Simulation summary

Crystal, Space group, Functional, Result
Y(NO3)3, P21/c, r2SCAN+rVV10, elastic stiffness constant C11 50.2 GPa; elastic stiffness constant C12 18.9 GPa; elastic stiffness constant C13 13.9 GPa; elastic stiffness constant C22 95.5 GPa; elastic stiffness constant C23 6.7 GPa; elastic stiffness constant C33 45.8 GPa
Hf3RhAu2Al3, P-62m, DFT-r2SCAN, elastic stiffness constant C11 242 GPa; elastic stiffness constant C12 105 GPa; elastic stiffness constant C13 127 GPa; elastic stiffness constant C33 233 GPa; elastic stiffness constant C44 102 GPa